{"formula": "InGaAl4Sb6", "sg": "P3m1, No. 156", "case": "ε_biax = +0.8% in the (0001) plane", "xc": "PBE", "average volume per atom [Å³/atom]": 31.5}